Computed values

With r²SCAN, we obtain for monoclinic Ba8AgAu2 (C2/m, no. 12) a shortest Ba–Au bond length of 3.27 angstrom and a shortest Ba–Ag bond length of 3.49 angstrom.
Calculations on monoclinic Sc4Hf2C3S3 (C2/c, no. 15) with r²SCAN yield a shortest Hf–C bond length of 2.26 angstrom, a shortest Sc–C bond length of 2.34 angstrom and a shortest Sc–S bond length of 2.63 angstrom.
With r²SCAN, we obtain for monoclinic In8Ga3Bi2 (C2/m, no. 12) a d_NN(Ga–Ga) of 2.67 angstrom, a shortest In–Ga bond length of 2.93 angstrom and a shortest In–Bi bond length of 3.14 angstrom.
With r²SCAN, we obtain for AgMgF3 (Pnma) a shortest Mg–F bond length of 1.98 angstrom and a shortest Ag–F bond length of 2.41 angstrom.
With r2SCAN+rVV10, we obtain for C16Cl6F4 (P21/c) a shortest C–F bond length of 1.33 angstrom, a d_NN(C–C) of 1.37 angstrom and a shortest C–Cl bond length of 1.71 angstrom.
With r2SCAN+rVV10, we obtain for trigonal BaSn6Te8 (P-3, no. 147) a shortest Sn–Te bond length of 2.96 angstrom and a shortest Ba–Te bond length of 3.56 angstrom.
Calculations on SrAg2GaGe (I4mm) with r²SCAN yield a shortest Ga–Ge bond length of 2.48 angstrom, a shortest Ag–Ga bond length of 2.66 angstrom and a shortest Sr–Ge bond length of 3.42 angstrom.
With r²SCAN, we obtain for monoclinic RbEu(SeO4)2 (C2/m, no. 12) a shortest Se–O bond length of 1.61 angstrom, a shortest Eu–O bond length of 2.28 angstrom and a shortest Rb–O bond length of 2.99 angstrom.
With r2SCAN+U, we obtain for orthorhombic Mn2(HPO3)F2 (Pnma, no. 62) a shortest H–P bond length of 1.39 angstrom, a shortest P–O bond length of 1.53 angstrom and a shortest Mn–F bond length of 2.12 angstrom.
With r²SCAN, we obtain for monoclinic K3DyHo2O6 (C2/m, no. 12) a shortest Ho–O bond length of 2.29 angstrom, a shortest Dy–O bond length of 2.30 angstrom and a shortest K–O bond length of 2.77 angstrom.
With r2SCAN+rVV10, we obtain for monoclinic PtGeSeS2 (C2/m, no. 12) a shortest Ge–S bond length of 2.24 angstrom, a shortest Pt–S bond length of 2.33 angstrom and a shortest Ge–Se bond length of 2.39 angstrom.
Calculations on Mn2WAl (P4/mmm) with r²SCAN yield a shortest Mn–Al bond length of 2.60 angstrom and a shortest Mn–W bond length of 2.60 angstrom.
With r²SCAN, we obtain for tetragonal Mg9InAl2 (P4/mmm, no. 123) a shortest Mg–Al bond length of 3.07 angstrom, a d_NN(Mg–Mg) of 3.07 angstrom and a shortest Mg–In bond length of 3.10 angstrom.
Calculations on orthorhombic La2Pd3As (Fmmm, no. 69) with r²SCAN yield a shortest Pd–As bond length of 2.49 angstrom and a shortest La–Pd bond length of 3.18 angstrom.
With r2SCAN+rVV10, we obtain for orthorhombic Cs5Cu3I2Cl6 (Cmcm, no. 63) a shortest Cu–Cl bond length of 2.27 angstrom, a shortest Cu–I bond length of 2.69 angstrom and a shortest Cs–Cl bond length of 3.40 angstrom.
Calculations on tetragonal RhSn2 (I4/mcm, no. 140) with r²SCAN yield a shortest Rh–Sn bond length of 2.80 angstrom.
With r2SCAN+rVV10, we obtain for KPdNpSe3 (Cmcm) a shortest Pd–Se bond length of 2.52 angstrom, a shortest Np–Se bond length of 2.82 angstrom and a shortest K–Se bond length of 3.30 angstrom.
Calculations on monoclinic KCo2Cr3S8 (C2/m, no. 12) with r²SCAN yield a shortest Co–S bond length of 2.20 angstrom, a shortest Cr–S bond length of 2.34 angstrom and a shortest K–S bond length of 3.17 angstrom.
With r²SCAN, we obtain for Sc2Pt2Si (C2/c) a shortest Pt–Si bond length of 2.47 angstrom and a shortest Sc–Pt bond length of 2.77 angstrom.
Calculations on monoclinic Pd5Pt2In2 (C2/m, no. 12) with r²SCAN yield a shortest Pd–In bond length of 2.70 angstrom and a shortest Pt–In bond length of 2.72 angstrom.
Calculations on monoclinic La2Pd2Cu (C2/m, no. 12) with r²SCAN yield a shortest Pd–Cu bond length of 2.52 angstrom, a shortest La–Pd bond length of 3.06 angstrom and a shortest La–Cu bond length of 3.08 angstrom.
With r2SCAN+rVV10, we obtain for C14H8AsF8N3S (C2/c) a shortest C–H bond length of 1.08 angstrom, a shortest C–N bond length of 1.33 angstrom, a shortest C–F bond length of 1.34 angstrom, a d_NN(C–C) of 1.38 angstrom, a shortest N–S bond length of 1.55 angstrom and a shortest As–F bond length of 1.73 angstrom.
Calculations on YScH2Cl4 (P-6m2) with r2SCAN+rVV10 yield a shortest Sc–H bond length of 2.08 angstrom, a shortest Y–H bond length of 2.08 angstrom, a shortest Sc–Cl bond length of 2.66 angstrom and a shortest Y–Cl bond length of 2.75 angstrom.
Calculations on orthorhombic Y6Si5 (Ibam, no. 72) with r²SCAN yield a shortest Y–Si bond length of 2.74 angstrom.
Calculations on CsTl2MnBr5 (I4/mcm) with r2SCAN+U+rVV10 yield a shortest Mn–Br bond length of 2.50 angstrom, a shortest Tl–Br bond length of 3.28 angstrom and a shortest Cs–Br bond length of 3.70 angstrom.
Calculations on triclinic C12H13CsO9 (P-1, no. 2) with r2SCAN+rVV10 yield a shortest H–O bond length of 0.97 angstrom, a shortest H–C bond length of 1.08 angstrom, a shortest C–O bond length of 1.22 angstrom and a shortest Cs–O bond length of 2.90 angstrom.
Calculations on monoclinic Mg8PdZn3 (P2, no. 3) with r²SCAN yield a shortest Pd–Zn bond length of 2.68 angstrom, a d_NN(Zn–Zn) of 2.68 angstrom, a shortest Mg–Pd bond length of 2.73 angstrom and a shortest Mg–Zn bond length of 2.77 angstrom.
With r2SCAN+rVV10, we obtain for vacancy-ordered double perovskite potassium hexachlorotitanate (Fm-3m, no. 225) a shortest Ti–Cl bond length of 2.34 angstrom and a shortest K–Cl bond length of 3.42 angstrom.
Calculations on monoclinic KNpCl5 (C2/c, no. 15) with r2SCAN+rVV10 yield a shortest Np–Cl bond length of 2.54 angstrom and a shortest K–Cl bond length of 3.11 angstrom.
With r²SCAN, we obtain for tetragonal YIr2Ge2 (P4/nmm, no. 129) a shortest Ir–Ge bond length of 2.40 angstrom and a shortest Y–Ir bond length of 3.20 angstrom.
With r²SCAN, we obtain for hexagonal Sc6MnAl2 (P-62m, no. 189) a shortest Sc–Mn bond length of 2.78 angstrom and a shortest Sc–Al bond length of 3.00 angstrom.
With r²SCAN, we obtain for tetragonal Ca4AuSn3 (P4/mmm, no. 123) a shortest Ca–Au bond length of 3.11 angstrom and a shortest Ca–Sn bond length of 3.33 angstrom.